{"compound": "B27 titanium monosilicide", "system": "(211) surface plane", "method": "r²SCAN", "vacuum work function [eV]": 4.07}
{"compound": "ZrCu2Zn", "space_group": "Fm-3m", "system": "(311) surface", "method": "r²SCAN", "vacuum work function [eV]": 4.12}